Computed values

Calculations on V3Mn4Si (R-3m) with GGA-PBEsol yield a net moment of 0.12 μB per atom.
With r²SCAN, we obtain for inverse perovskite InSc3N (at 3 GPa) a density of states within about 0.2 eV of the Fermi level of 0.464 states/eV per atom.
Calculations on WRuCoAl9 (R3) with GGA-PBEsol yield a density of states within about 0.4 eV of the Fermi level of 0.377 states/eV per atom, a spin polarisation near the Fermi level of -35.36 % and a largest spin moment on one atom of 0.923 μB.
With GGA-PBEsol, we obtain for Y2NBi (P4/nmm) (+4.5% shear strain between [100] and [001]) a density of states within about 0.2 eV of the Fermi level of 0.115 states/eV per atom, an energy relative to the unstrained cell of 3.039 meV/atom and a shear stress of 0.946 GPa.
Measurements on Cs2AgBiBr6 (Fm-3m) at ambient pressure find a = 11.271 Å. Calculations on caesium silver bismuth bromide double perovskite (at 4.5 GPa) with GGA-PBEsol yield a lattice constant a of 10.75 Å, a density of 5.683 g/cm³, a mean distance to the nearest neighbour of 2.870 Å, a shortest distance from Cs to its first shell of neighbours of 3.800 Å, a longest distance from Cs to its first shell of neighbours of 3.800 Å and a change in volume of -11.35 %.
With TPSS, we obtain for ruthenium dinitride (Pnnm) a density of states within about 0.2 eV of the Fermi level of 0.383 states/eV per atom.
With GGA-PBEsol, we obtain for Al2CdB6 (P6/mmm) a bulk modulus of 183 GPa.
Calculations on CTe2 (P42/mnm) (at 2 GPa) with rev-vdW-DF2 yield a volume of 29.5 Å³ per atom.
With GGA-PBEsol, we obtain for InZn3Y4 (R-3m) a density of states within about 0.2 eV of the Fermi level of 0.951 states/eV per atom.
Calculations on HgN4H8Cl2 (C2/m) with PET-OMat-S+D3(BJ) (machine-learned potential) yield an energy of formation of -0.39 eV per atom.
Calculations on CuCo2NbTi (P42/mnm) with r²SCAN yield an energy of formation of -0.06 eV per atom.
With MACE-MPA-0 (machine-learned potential), we obtain for chromium aluminium carbide (R3m) an energy of formation of -0.20 eV per atom.
Calculations on HgAg3Ti4Zr4 (I4mm) with r2SCAN+SOC yield a density of states within about 0.4 eV of the Fermi level of 0.800 states/eV per atom.
Calculations on RhAuCu4 (Pmmm) with PET-OMAD-S (machine-learned potential) (remark: without LO-TO splitting) yield a top optical phonon of 242 cm⁻¹.
With DFT-LDA, we obtain for PbGeTe6 (P4/mmm) (+2.4% biaxial strain in the (110) plane) a density of states within about 0.2 eV of the Fermi level of 0.415 states/eV per atom.
With GGA-PBEsol, we obtain for Ag4Ge (P4/nbm) an energy of formation of 0.13 eV per atom.